Simulation summary

When gaseous AsH(vinyl) (name: hydrido(vinyl)arsenic) is calculated with binary-encounter-Bethe (BEB) theory on Hartree-Fock orbitals with an ωB97M-V threshold (remark: this method missed its lab check), the maximum total electron-impact ionization cross section is 9.21 Å².

We ran binary-encounter-Bethe (BEB) theory on G0W0 levels//ωB97X-D3(BJ) on gaseous CBrI3 (name: bromotriiodomethane) (remark: this method missed its lab check) and found that its maximum total electron-impact ionization cross section is 22.9 Å².

We ran binary-encounter-Bethe (BEB) theory on Hartree-Fock orbitals with an ωB97M-V threshold on gaseous SeI4 (name: selenium tetraiodide) (remark: this method missed its lab check) and found that its maximum total electron-impact ionization cross section is 24.9 Å².

When gaseous InMeI2 (name: diiodo(methyl)indium) is calculated with binary-encounter-Bethe (BEB) theory on Hartree-Fock orbitals with an ωB97M-V threshold (remark: this method missed its lab check), the maximum total electron-impact ionization cross section is 17.0 Å².

When gaseous ScCl2(NiPr2) (name: dichloro(diisopropylamido)scandium) is calculated with binary-encounter-Bethe (BEB) theory on Hartree-Fock orbitals with an ωB97M-V threshold (remark: not checked against measurements), the maximum total electron-impact ionization cross section is 26.6 Å² and the electron ionization (EI) cross-section peak energy is 75 eV.

When gaseous Ru(PF3)5 (name: pentakis(trifluorophosphine)ruthenium) is calculated with binary-encounter-Bethe (BEB) theory on G0W0 levels//ωB97X-D3(BJ) (remark: not checked against measurements), the maximum total electron-impact ionization cross section is 34.2 Å² and the electron ionization (EI) cross-section peak energy is 106 eV.

When gaseous SiCl(SH) (name: chloro(sulfanyl)silicon) is calculated with binary-encounter-Bethe (BEB) theory on Hartree-Fock orbitals with an ωB97M-V threshold (remark: this method missed its lab check), the maximum total electron-impact ionization cross section is 10.4 Å².

When gaseous As(OH)3 (name: trihydroxyarsine) is calculated with binary-encounter-Bethe (BEB) theory on G0W0 levels//ωB97X-D3(BJ) (remark: this method missed its lab check), the maximum total electron-impact ionization cross section is 9.36 Å².